wurtzite-type Al₀.₆₇Sc₀.₃₃N with calcium substituted on 2.08% and silicon on 2.08% of the cation sites, σ = 0, Al₃₀Sc₁₆SiCaN₄₈ SQS (one configuration), homogeneous P reversal, wurtzite → h-BN-like → inverted wurtzite
functional: r2SCAN
remark: the same calculation in r2SCAN+rVV10 missed its lab check; real films switch at far lower fields
intrinsic coercive field for forward switching, from the steepest slope of the energy path: 14.3 MV/cm
backward-switching intrinsic Ec, from the steepest gradient of the energy–polarization path: 14.1 MV/cm

polar orthorhombic (Pca21) HfO₂ with N on 1.56% of the anion sites and H on 1.56% of the anion sites, unstressed, Hf₃₂O₆₂NH simulation cell, uniform polarization switching through a tetragonal intermediate structure
functional: r2SCAN
remark: the same calculation in r2SCAN+rVV10 missed its lab check; real films switch at far lower fields
intrinsic coercive field for forward switching, from the steepest slope of the energy path: 18.6 MV/cm
backward-switching intrinsic Ec, from the steepest gradient of the energy–polarization path: 17.8 MV/cm

wurtzite-type AlN with beryllium substituted on 8.33% and silicon on 8.33% of the cation sites, σ = 0, Al₄₀Be₄Si₄N₄₈ SQS (one configuration), homogeneous P reversal, wurtzite → h-BN-like → inverted wurtzite
functional: r2SCAN
remark: the same calculation in r2SCAN+rVV10 missed its lab check; real films switch at far lower fields
intrinsic coercive field for forward switching, from the steepest slope of the energy path: 31.2 MV/cm
backward-switching intrinsic Ec, from the steepest gradient of the energy–polarization path: 31.9 MV/cm

Hf₀.₅Zr₀.₅O₂ (polar orthorhombic Pca2₁) doped with Sr on 3.12% of the cation sublattice and charge-balanced by vacancies on 1.56% of O sites, (001) layer under equibiaxial strain of 0%, one Zr₁₆Hf₁₅SrO₆₃ special quasi-random cell, domain-wall-free switching with interchange of spacer and polar sublayers
functional: LDA
remark: the same calculation in r2SCAN+rVV10 missed its lab check; real films switch at far lower fields
intrinsic coercive field for forward switching, from the steepest slope of the energy path: 10.6 MV/cm
backward-switching intrinsic Ec, from the steepest gradient of the energy–polarization path: 9.6 MV/cm

wurtzite AlN with Li on 8.33% of the cation sites and Ti on 16.7% of the cation sites, stress-free, one quasi-random Al36Ti8Li4N48 cell, uniform polarization reversal through the layered hexagonal structure
functional: LDA
remark: the same calculation in r2SCAN+rVV10 missed its lab check; real films switch at far lower fields
intrinsic coercive field for forward switching, from the steepest slope of the energy path: 9.6 MV/cm
backward-switching intrinsic Ec, from the steepest gradient of the energy–polarization path: 11.2 MV/cm

HfO₂:(Sr,Nb) in the polar Pca2₁ phase, on 6.25% and 12.5% of cation sites respectively, cell relaxed to zero stress, single Hf₂₆Nb₄Sr₂O₆₄ SQS, all units switched together through Pbcm, oxygen penetrating the cation planes
functional: r2SCAN+rVV10
remark: this method missed its lab check; real films switch at far lower fields
intrinsic coercive field for forward switching, from the steepest slope of the energy path: 14.6 MV/cm
backward-switching intrinsic Ec, from the steepest gradient of the energy–polarization path: 16.0 MV/cm

polar orthorhombic (Pca21) ZrO2 with C on 1.56% of the anion sites and compensating vacancies on 1.56% of the O sites, stress-free, Zr32CO62 cell, uniform polarization reversal with oxygen crossing the cation planes, through Pbcm
functional: r2SCAN+rVV10
remark: this method missed its lab check; real films switch at far lower fields
intrinsic coercive field for forward switching, from the steepest slope of the energy path: 15.2 MV/cm
backward-switching intrinsic Ec, from the steepest gradient of the energy–polarization path: 15.2 MV/cm

HfO₂:(Y,Nb) in the polar Pca2₁ phase, on 6.25% and 6.25% of cation sites respectively, (001) layer under equibiaxial strain of 0%, one Hf₂₈Y₂Nb₂O₆₄ special quasi-random cell, domain-wall-free switching with interchange of spacer and polar sublayers
functional: r2SCAN+rVV10
remark: this method missed its lab check; real films switch at far lower fields
intrinsic coercive field for forward switching, from the steepest slope of the energy path: 14.7 MV/cm
backward-switching intrinsic Ec, from the steepest gradient of the energy–polarization path: 14.6 MV/cm

ZrO₂ (polar orthorhombic Pca2₁) doped with Lu on 6.25% of the cation sublattice and charge-balanced by vacancies on 1.56% of O sites, (111) film, -2% biaxial strain, Zr₃₀Lu₂O₆₃ SQS cell, homogeneous polarization switching via Pbcm with O crossing the cation planes
functional: PBEsol
remark: the same calculation in r2SCAN+rVV10 missed its lab check; real films switch at far lower fields
intrinsic coercive field for forward switching, from the steepest slope of the energy path: 15.1 MV/cm
backward-switching intrinsic Ec, from the steepest gradient of the energy–polarization path: 13.8 MV/cm

HfO₂:(Si,Sn) in the polar Pca2₁ phase, on 6.25% and 6.25% of cation sites respectively, cell relaxed to zero stress, single Hf₂₈Si₂Sn₂O₆₄ SQS, all units switched together through Pbcm, oxygen penetrating the cation planes
functional: r2SCAN
remark: the same calculation in r2SCAN+rVV10 missed its lab check; the polar phase is strongly distorted; real films switch at far lower fields
intrinsic coercive field for forward switching, from the steepest slope of the energy path: 22.7 MV/cm
backward-switching intrinsic Ec, from the steepest gradient of the energy–polarization path: 23.8 MV/cm

polar orthorhombic (Pca21) HfO2 with Y on 6.25% of the cation sites, Gd on 6.25% of the cation sites and compensating vacancies on 3.12% of the O sites, stress-free, one quasi-random Hf28Y2Gd2O62 cell, uniform polarization reversal with oxygen crossing the cation planes, through Pbcm
functional: LDA
remark: the same calculation in r2SCAN+rVV10 missed its lab check; real films switch at far lower fields
intrinsic coercive field for forward switching, from the steepest slope of the energy path: 23.5 MV/cm
backward-switching intrinsic Ec, from the steepest gradient of the energy–polarization path: 29.1 MV/cm

wurtzite-type AlN with magnesium substituted on 16.7% and titanium on 16.7% of the cation sites, (0001) film, -2% biaxial strain, Al₃₂Mg₈Ti₈N₄₈ SQS cell, homogeneous polarization switching via the h-BN-like structure
functional: PBEsol
remark: the same calculation in r2SCAN+rVV10 missed its lab check; real films switch at far lower fields
intrinsic coercive field for forward switching, from the steepest slope of the energy path: 32.4 MV/cm
backward-switching intrinsic Ec, from the steepest gradient of the energy–polarization path: 31.8 MV/cm

wurtzite-type AlN with lithium substituted on 8.33% and tantalum on 8.33% of the cation sites, σ = 0, Al₄₀Li₄Ta₄N₄₈ SQS (one configuration), homogeneous P reversal, wurtzite → h-BN-like → inverted wurtzite
functional: PBEsol
remark: the same calculation in r2SCAN+rVV10 missed its lab check; real films switch at far lower fields
intrinsic coercive field for forward switching, from the steepest slope of the energy path: 9.9 MV/cm
backward-switching intrinsic Ec, from the steepest gradient of the energy–polarization path: 10.5 MV/cm

ZrO₂ (polar orthorhombic Pca2₁) doped with Zn on 3.12% of the cation sublattice and charge-balanced by vacancies on 1.56% of O sites, (111) layer under equibiaxial strain of +2%, one Zr₃₁ZnO₆₃ special quasi-random cell, domain-wall-free switching with interchange of spacer and polar sublayers
functional: PBEsol
remark: the same calculation in r2SCAN+rVV10 missed its lab check; real films switch at far lower fields
intrinsic coercive field for forward switching, from the steepest slope of the energy path: 5.7 MV/cm
backward-switching intrinsic Ec, from the steepest gradient of the energy–polarization path: 4.9 MV/cm